At the DFT-HSE06 level, tin-site zinc neighboring interstitial hydrogen (Zn_Sn–H_i) in rutile SnO2 (charge 0, spin 1/2, about C1 symmetry, nucleus: Sn with 6 O at 2.05 to 2.08 Å, 4.8 Å from the atom with the most spin) (remark: the isotropic part lacks core polarization) shows an isotropic ¹¹⁹Sn hyperfine coupling a of 12.3 MHz and an axial ¹¹⁹Sn hyperfine coupling b (A∥ = a + 2b) of -0.83 MHz.